Simulation summary

With r2SCAN meta-GGA, we obtain for ZrC [Fm$\bar{3}$m, cubic] ([111] tensile deformation with full transverse and shear relaxation) (remark: past the first instability in r2SCAN) a distance between the Zr-C neighbours that the load stretches most (at 17.5% tensile strain) of 2.465 Å, a distance between the Zr-C neighbours that the load stretches most (at 20% tensile strain) of 2.484 Å, a distance between the Zr-C neighbours that the load stretches most (at 22.5% tensile strain) of 2.502 Å, a distance between the Zr-C neighbours that the load stretches most (at 25% tensile strain) of 2.522 Å, a distance between the Zr-C neighbours that the load stretches most (at 27.5% tensile strain) of 2.541 Å and a distance between the Zr-C neighbours that the load stretches most (at 30% tensile strain) of 2.561 Å.